Calculated properties

Formula, Space group, System, Functional, Largest spin moment on one atom [μB]
α-TiCl₃, -, -, r2SCAN+rVV10, 0.865
C₆H₆Cl₆FeO₉Ru₂, "P-1, No. 2", P = 1.5 GPa, r2SCAN+rVV10, 3.488
GdCuF6, R-3m, -, MS-PBEl, 6.825
Na2CoF6, Fm-3m, -, HSE06, 0.989